Calculated properties

With HSE06 hybrid DFT, we obtain for a vacancy on the lanthanum sublattice (V_La) in rhombohedral lanthanum aluminum oxide (most stable configuration of each charge state) (remark: rough, as the host's stress is far from linear; the supercell may bias an open shell's anisotropy; it may have changed its form; not checked against measurements) a CTL (-2/-3) from the valence band edge at +1% strain, [100] uniaxial loading, most favourable orientation of 0.791 eV.